Simulation summary

- V2Ga (Fmmm, orthorhombic): GGA-PBEsol V/N 13.5 Å3/atom
- MgCuAgZn6 (Cm, monoclinic): r²SCAN (remark: doubtful: it includes the strain energy of another functional's geometry) formation energy referenced to the C2/m phases of MgCu2Zn6 and MgAg2Zn6 7.640 meV per atom
- MgYAuCu (F-43m, cubic): r2SCAN+D3(BJ) ΔEf -0.50 eV per atom
- In2Ga4P3Sb3 (P3m1, trigonal), Al_Ga defect (next to 3 P and 1 Sb), 25% Al substitution: r²SCAN length of lattice vector a 4.196 Å, cell length c 20.72 Å, average of the 4 shortest interatomic distances from the doping site 2.545 Å, lattice volume change on a per-atom basis -0.078 %
- Pd5Ni (P4/mmm, tetragonal): EAM (force field) modulus of rigidity (Hill average) 49.39 GPa, Young's modulus (Voigt–Reuss–Hill average) 135.8 GPa, second-order elastic constant C11 263.8 GPa, second-order elastic constant C12 121.7 GPa, second-order elastic constant C13 162.9 GPa, second-order elastic constant C33 209.4 GPa
- FrLi3S2 (P-3m1, trigonal): HSE energy at which optical absorption first reaches 10 per micrometre 4.520 eV, optical reflectivity at a wavelength of 589 nm 7.185 %, refractive index at 589 nm 1.732, optical extinction coefficient at a wavelength of 589 nm 0.000, refractive index at 193 nm 1.123, optical extinction coefficient at a wavelength of 193 nm 0.835
- ZrTa2NbN4 (P4mm), (110) surface, 4.4 Å film: r2SCAN+D3(BJ)-ATM+SOC (remark: doubtful: it includes the strain energy of another functional's geometry) γ_surf 1.64 J/m2
- Mg6ZrS8 (I4/mmm, tetragonal), P_S defect (6-fold site), substituted fraction x = 1/16: r²SCAN computed gap between the highest occupied and lowest unoccupied levels 0.000 eV